Computed values

| Crystal | Space group | System | Method | Remark | Result |
|---|---|---|---|---|---|
| CsTaMoSe2S2 | Pmm2 | - | r2SCAN+rVV10 | - | crystal density 6.00 g/cc; energy relative to competing phases -2 meV atom⁻¹; atomisation energy per atom 4.99 eV/atom |
| tetragonal Mn₃Sc₄Cr₂O₁₂ | #141 | - | r²SCAN | - | K_0 166 GPa |
| monoclinic Zn₃SeS₂ | #9 | - | HSE | - | total magnetic moment per atom 0.00 μB/atom |
| TiP | P63/mmc | (10-11) surface | r²SCAN | - | E_surf 1.61 J/m² |
| KCa4Fe2TiSbO11 | P21 | - | a learned potential, on slabs that it relaxed and DFT didn't | - | ⟨γ⟩_Wulff (MLIP-relaxed slabs, not DFT-relaxed) 0.37 J/m²; area fraction of the dominant facet family in the Wulff shape (MLIP-relaxed slabs, no DFT relaxation) 77 %; flatness of the Wulff construction from slabs optimized with a machine-learned interatomic potential and not with DFT 6.15; Wulff shape elongation (MLIP-relaxed slabs, no DFT relaxation) 1.05; Wulff shape sphericity (MLIP-relaxed slabs, no DFT relaxation) 0.55 |
| Ta2FeOsAl2 | P21/m | (20-1) surface | r²SCAN | - | E_surf 2.60 J/m² |
| TlCo3O6 | Cmcm | (001) surface, no spin | r²SCAN | - | work function Φ 5.01 eV |
| tetragonal NaNd₂Co₂Si₂ | #139 | - | r2SCAN+rVV10 | 4f moments left out; the magnetic order is undecided | largest site-resolved magnetic moment 0.59 Bohr magnetons; saturation magnetization 0.09 T; magnitude of the spin polarization at the Fermi level 5 %; energy gain of the FM state over the most stable alternative spin configuration 0.0 meV per magnetic atom |
| tetragonal Th₂MoO₅(110) surface | #87 | - | r²SCAN | - | E_surf 1.65 J/m² |
| tetragonal AlSb | #136 | - | HSE06 with spin-orbit coupling | - | difference between the direct and fundamental band gaps (HSE06+SOC) 0.17 eV; SOC-induced band gap narrowing (HSE06) 0.22 eV |
| rhombohedral Zr₇C₆ | #148 | - | GGA-PBEsol | - | elastic shear modulus 153 GPa; modulus of elasticity in tension 366 GPa |
| hcp Cd | - | - | r²SCAN | - | total magnetic moment per atom 0.00 μB/atom |
| orthorhombic Cs₂Zn₂BeTe₄ | #72 | - | r²SCAN | - | average volume per atom 33.5 Å^3/atom |
| monoclinic Y₂Ta₃Ge₄ | #14 | - | r²SCAN | - | elastic shear modulus 93 GPa; modulus of elasticity in tension 230 GPa |
| orthorhombic NaBeB₃O₆ | #20 | - | HSE | - | calculated smallest direct gap 6.54 eV |
| cubic MnFeRh₂(100) surface | #225 | - | r²SCAN | - | E_surf 2.40 J/m² |